| crystal | space group | method | result |
|---|---|---|---|
| Y2InCu3O6 | C2/m | r²SCAN | mean distance from Y to its 6 nearest neighbours 2.281 Å; mean distance from In to its 6 nearest neighbours 2.198 Å |
| monoclinic Mo₂YLaN₆ | Pm, monoclinic | HSE06 | mean distance from Y to its 6 nearest neighbours 2.396 Å; mean distance from La to its 6 nearest neighbours 2.473 Å |
| monoclinic Cu₃Ga₂YO₆ | C2/m, monoclinic | HSE06 | mean distance from Y to its 6 nearest neighbours 2.250 Å; mean distance from Ga to its 6 nearest neighbours 2.017 Å |
| SrYScTe4 | P2/m | HSE06 | mean distance from Y to its 6 nearest neighbours 3.054 Å; mean distance from Sc to its 6 nearest neighbours 2.980 Å |
| monoclinic YIn₃Sb₂Te₆ | Cm, monoclinic | PBEsol | mean distance from Y to its 6 nearest neighbours 3.075 Å; mean distance from Sb to its 6 nearest neighbours 3.061 Å |
| orthorhombic YLaSe₃ | Fdd2, orthorhombic | HSE06 | mean distance from Y to its 6 nearest neighbours 2.900 Å |
| monoclinic Sc₃InY₂O₆ | C2/m, monoclinic | r²SCAN | mean distance from Y to its 6 nearest neighbours 2.298 Å; mean distance from In to its 6 nearest neighbours 2.218 Å |